CH<sub>3</sub>CH<sub>2</sub>OH(ads) → CH<sub>2</sub>CH<sub>2</sub>OH(ads) + H(ads) on Rh(111) at a CO precoverage of 9.9 nm⁻², surface cell area 1.01 nm²; harmonic transition-state theory on RPBE//rev-vdW-DF2 (remark: any barrier to entering the layer is left out); log10 of the reaction probability per collision from the gas (300 °C, if the layer doesn't block it): -24.2
reaction Mo(CH2CHCH2)Cp(CO)2* → Mo(CH2CHCH2)Cp(CO)* + CO* on Mo(110) precovered with 11.4 H per nm², surface cell area 1.75 nm²; harmonic transition-state theory on rev-vdW-DF2 (remark: this method missed its lab check on clean surfaces' barriers; no saddle, as the path falls straight to the products; may be too fast, as any rise to the separated fragments isn't counted); log10 of the reaction probability per collision from the gas (300 °C, if the layer doesn't block it): 0.0
reaction Ru(C6H6)(chd)* → Ru(cyclo[CCHCHCHCHCH])(chd)* + H* on Ru(0001) precovered with 3.8 CO per nm², 1.59 nm² cell, chd: 1,3-cyclohexadiene; harmonic transition-state theory on r2SCAN+rVV10//rev-vdW-DF2 (remark: the same calculation in rev-vdW-DF2 missed its lab check on clean surfaces' barriers; any barrier to entering the layer is left out); log10 of the reaction probability per collision from the gas (300 °C, if the layer doesn't block it): 0.0